calcium metatantalate (space group C2/m) / PBEsol (remark: doubtful) / direction-averaged hole mass mh (harmonic mean) 1.340 m0
In2GaP3 (space group Cmc2_1) / PBEsol / direction-averaged hole mass mh (harmonic mean) 0.182 m0 / isotropic shear modulus μ (Hill approximation) 36.60 GPa / aggregate Young's modulus Y (VRH) 93.76 GPa / VRH Poisson's ratio 0.281 / empirically predicted hardness HV 5.526 GPa
Mg2Bi3As (space group C2) / r²SCAN / direction-averaged hole mass mh (harmonic mean) 0.155 m0
Mg2Nb2O7 (space group C2/m) / LDA / direction-averaged hole mass mh (harmonic mean) 1.473 m0
Sr2ScSbO6 (space group R-3) / r²SCAN (remark: doubtful) / direction-averaged hole mass mh (harmonic mean) 2.179 m0
Ca2ScAuO6 (space group Fm-3m) / vdW-DF3-opt1 (remark: doubtful) / direction-averaged hole mass mh (harmonic mean) 2.090 m0
Cs2Be2Br5Cl (space group Cm) / r²SCAN / direction-averaged hole mass mh (harmonic mean) 3.421 m0 / maximum phonon frequency at Γ (simulation cell) 558.6 cm⁻¹ / mixing enthalpy with respect to C2/m CsBeCl3 and C2/m CsBeBr3 -2.442 meV/atom
InGa2AlO6 (space group R-3) / r²SCAN+D3(BJ)-ATM / direction-averaged hole mass mh (harmonic mean) 1.870 m0
LiYPtSn (space group F-43m) / r²SCAN / direction-averaged hole mass mh (harmonic mean) 0.234 m0
K3RbBeAs2 (space group R3m) / mTASK (remark: doubtful) / direction-averaged hole mass mh (harmonic mean) 4.966 m0
Ca3PbF8 (space group Pm-3m) / PBEsol / direction-averaged hole mass mh (harmonic mean) 2.220 m0 / isotropic shear modulus μ (Hill approximation) 35.18 GPa / aggregate Young's modulus Y (VRH) 92.61 GPa / maximum phonon frequency at Γ (simulation cell) 389.1 cm⁻¹ / mixing enthalpy with respect to Fm-3m CaF2 and Fm-3m PbF2 16.72 meV/atom / VRH Poisson's ratio 0.316
HfSi2C3 (space group P3m1) / r²SCAN / direction-averaged hole mass mh (harmonic mean) 2.204 m0